Simulation summary

Formula & Case & Theory & Remark & Core-level N 1s binding energy (from the vacuum level of the adsorbate-free surface, calibrated to one measured line) [eV] & Core-level N 1s binding-energy shift (relative to the substrate's own line) [eV] \\
\hline
amorphous Si₃N₄ slab terminated by NH₂ (4.3 nm⁻²) and NH (4.3 nm⁻²) & surface N atom (bonded to 2 H and Si, and to Al of the adsorbate; 0.9 Å below the adsorbate-free surface's top heavy atom) beside intact adsorbed AlMe3, at a coverage of 0.86/nm² & HSE06 ΔSCF on r2SCAN+rVV10 geometries & its lab check passed, but had no case like this; one small patch, and a learned potential made the glass; the surface is metastable, as it has a lower form & 403.33 & 2.26 \\